| Formula | Space group | System | Theory | Remark | Result |
|---|---|---|---|---|---|
| Ag2SO3 | P21/c | Bi substituting for S, 1 in 8 | WC | - | total magnetization of the cell 0.990 Bohr magnetons; maximum local spin moment 0.136 Bohr magnetons |
| titanium aluminum chloride (TiAl$_2$Cl$_8$) | C2/c | neutral Al$_\text{Ti}$, 44-atom supercell | r2SCAN+D3(BJ) | - | total magnetization of the cell 7 Bohr magnetons; maximum local spin moment 1.640 Bohr magnetons |
| ordered MoSSe$_{0.5}$Te$_{0.5}$ | - | As$_\text{S}$ (site 2 of 2) in a sheet, As doping level: 12.5% | DFT (LDA) | - | total magnetization of the cell 0.973 Bohr magnetons; maximum local spin moment 0.301 Bohr magnetons |
| rubidium uranium oxide (RbUO$_3$) | Pm-3m | Na$_\text{Rb}$, site fraction 1/8 | TASK | - | total magnetization of the cell 8.001 Bohr magnetons; maximum local spin moment 1.151 Bohr magnetons |
| lanthanum yttrium lutetium oxide (La$_2$YLu$_3$O$_9$) | P3m1 | neutral V$_\text{Y}$, 60-atom supercell | DFT (r2SCAN) | doubtful | total magnetization of the cell 3 Bohr magnetons |
| ferroelectric LiTaO3 | R3c | Bi substituting for Li, 12.5% Bi | r2SCAN+D3(BJ)-ATM | doubtful: the moment doesn't fit the electron count, so bands are partly filled on this k-mesh | total magnetization of the cell 0.656 Bohr magnetons; maximum local spin moment 0.060 Bohr magnetons |
| Rb$_2$TaSCl$_5$ | I4mm | Sb$_\text{S}$, site fraction 1/4 | DFT (LDA) | - | total magnetization of the cell 1 Bohr magnetons; maximum local spin moment 0.575 Bohr magnetons |
| zinc chromium gallium selenide (Zn$_2$Cr$_3$GaSe$_8$) | R-3m | neutral V$_\text{Se}$ (next to 3 Cr and 1 Zn), 28-atom supercell | TM | not the ground state; doubtful: the moment doesn't fit the electron count, so bands are partly filled on this k-mesh | total magnetization of the cell 19.34 Bohr magnetons; maximum local spin moment 3.321 Bohr magnetons |
| beta-divanadium pentoxide | - | Li$_\text{V}$ (4-fold site), site fraction 1/8 | r2SCAN+rVV10 | - | total magnetization of the cell 4 Bohr magnetons; maximum local spin moment 1.264 Bohr magnetons |
| ordered Sn$_{0.5}$Ge$_{0.5}$O$_2$ | Cmmm | Al$_\text{Sn}$, Al doping level: 25% | SCAN | doubtful | total magnetization of the cell 0.185 Bohr magnetons; maximum local spin moment 0.045 Bohr magnetons |
| NaICl$_2$ | P6$_3$/mmc | Se$_\text{I}$, site fraction 1/8 | vdW-DF2 | - | total magnetization of the cell 1.003 Bohr magnetons; maximum local spin moment 0.467 Bohr magnetons |
| NiCr2TiO6 | R3 | Bi substituting for Ti, 1 in 4 | TM | - | total magnetization of the cell 15 Bohr magnetons; maximum local spin moment 2.757 Bohr magnetons |
| NaLi2CrO4 | I-42m | neutral Li-on-Cr antisite, 32-atom cell | DFT (r2SCAN) | doubtful: the moment doesn't fit the electron count, so bands are partly filled on this k-mesh | total magnetization of the cell 2.273 Bohr magnetons; maximum local spin moment 0.548 Bohr magnetons |
| ordered ZnCl$_{1.5}$Br$_{0.5}$ | Pmm2 | S$_\text{Cl}$ (site 3 of 3), site fraction 1/12 | rVV10 | - | total magnetization of the cell 1 Bohr magnetons; maximum local spin moment 0.559 Bohr magnetons |
| cobalt iodide (CoI$_3$) | C2/m | neutral H$_\text{i}$, 32-atom supercell | BEEF-vdW | - | total magnetization of the cell 1.001 Bohr magnetons; maximum local spin moment 0.796 Bohr magnetons |
| potassium silver fluoride (KAgF$_6$) | R-3m | Cd$_\text{Ag}$, site fraction 1/4 | DFT-PBEsol | - | total magnetization of the cell 3 Bohr magnetons; maximum local spin moment 0.385 Bohr magnetons |